Simulation summary

DFT (LDA) run on Ir5Ni in Cmmm, on the lattice of Co5Ni finished: average DOS within approximately ±0.2 eV of the Fermi level = 0.863 states/eV per atom
DFT-r2SCAN run on ScZrN in P-6m2, hexagonal finished: average DOS within approximately ±0.2 eV of the Fermi level = 0.337 states/eV per atom